Computed values

Crystal & Method & log10 of the rate constant of the forward reaction in s⁻¹ at 200 °C & log10 of the rate constant of the forward reaction in s⁻¹ at 300 °C & log10 of the rate constant of the forward reaction in s⁻¹ at 400 °C & log10 of the reverse rate constant in s⁻¹ at 300 °C, per site at unit coverages & log10 of the reactive sticking coefficient at 300 °C \\
\hline
CHCCHCCO* dissociation into CHCCHC* and CO* on Rh(100) & harmonic transition-state theory on RPBE//rev-vdW-DF2 & 7.7 & 8.6 & 9.3 & 0.5 & 0.0 \\